Computed values

SOGGA run on BaPtCu (space group P-6m2), La_Ba, 1 in 8 finished: substitutional energy = -0.7 eV
DFT-r2SCAN run on Y2ZrCo2 (space group Immm), (100) surface plane, 3.8 Å film finished: work function Φ = 2.9 eV
DFT-r2SCAN run on Y2ZrSb3 (space group I4/mmm), Pb_Sb (next to 2 Y and 4 Zr), 1 in 15 finished: substitutional energy = 0.9 eV
HSE06+D3 run on VTe2H (space group R3m) finished: cell volume per atom = 18 Å³/atom
WC run on BaLaZn2Si2 (space group P-3m1), Ga substituting for Zn, 1 in 8 finished: average DOS within approximately ±0.4 eV of the Fermi level = 0.502 states/eV per atom
PET-OMAD-S (machine-learned potential) run on HfCuSi2 (space group P4/nmm), (100) surface plane, 3.7 Å film finished: surface energy per unit area = 1.8 J/m2
optB88-vdW run on V2NbTa2C5 (space group I4/mmm), (110) surface plane, 8.7 Å film finished: average DOS within approximately ±0.2 eV of the Fermi level = 0.522 states/eV per atom
DFT-HSE06 run on ordered Hg0.25Zn0.75S (space group Amm2) finished: computed energy gap = 2.1 eV
vdW-DF-C09 run on NiAl2O4 (space group I4_1/amd), Cr_Al, 1 in 8 (remark: doubtful: the smearing may have much effect on the result) finished: net magnetic moment of the simulation cell (spin only) = 10.87 μB
rMS-RPBEl run on PtAg5 (space group P4/mmm), (110) surface, 8.0 Å film finished: work function Φ = 4.3 eV
rVV10 run on Ta3MoVSe10 (space group R3m), neutral Mo-on-Se antisite (site 9 of 10), 45-atom cell, from the pure elements finished: E_f = 3.7 eV
DFT-PBEsol run on In2GaAl4P7 (space group Cm), neutral In vacancy (site 1 of 2), 28-atom cell finished: computed maximum gap around the Fermi energy = 1.133 eV, computed gap between the highest occupied and lowest unoccupied levels = 0.000 eV
TM run on fluorite-type PtSn2, Nb_Sn, 1 in 16 finished: average DOS within approximately ±0.4 eV of the Fermi level = 0.402 states/eV per atom
PBEsol+DMFT run on ScRhPtSn (space group I-4m2), (100) surface plane, 4.2 Å film finished: max. long-lived d moment (PM state) = 0.032 μB, largest instantaneous d-shell magnetic moment = 1.155 μB, ratio of the quasiparticle effective mass to the band mass = 1.030
WC run on ordered GeS0.5Se0.25Te0.25 (space group P2_1/m), (010) surface plane, 3.9 Å film finished: computed minimum direct energy gap = 0.993 eV
DFT (LDA) run on Ge3C4 (space group Cm), Si_Ge (site 4 of 6), 1 in 18 finished: average DOS within approximately ±0.4 eV of the Fermi level = 0.163 states/eV per atom